HSE06 gives an O atom (bonded to 3 Al at 1.79 to 1.84 Å; 2.5 Å from the defect's centre; 5.2 Å into the amorphous Al2O3 from the interface) at an O vacancy (charge -2; 4.4 Å into the amorphous Al2O3 from the interface) in a stack of amorphous Al2O3 on amorphous SiO2 (remark: one small model of the interface; includes a wider rearrangement of the stack) an intrinsic-atomic-orbital (IAO) charge of O (ground state) of -0.89 e.
HSE06 gives an O atom (bonded to 2 Al at 1.82 to 1.84 Å and 1 Zr at 2.12 Å; 0.6 Å into the amorphous ZrO2 from the interface) in a stack of amorphous ZrO2/amorphous Al2O3 heterostructure (remark: one small model of the interface) an intrinsic-atomic-orbital (IAO) charge of O (ground state) of -0.87 e.